Simulation summary

WNi2Pt4Cu5 (space group Cm) was studied in DFT (r2SCAN), where its density ρ equals 14.82 g cm⁻³, its nearest-neighbor distance averaged over all atoms equals 2.573 Å, its a equals 11.43 Å, its unit-cell parameter b equals 3.789 Å, its lattice parameter c equals 7.243 Å and its β (conventional cell) equals 90.36 degrees.

Within DFT (r2SCAN), InGa4PAs4 (space group R3m) is found to have an E_form of -0.42 eV atom⁻¹.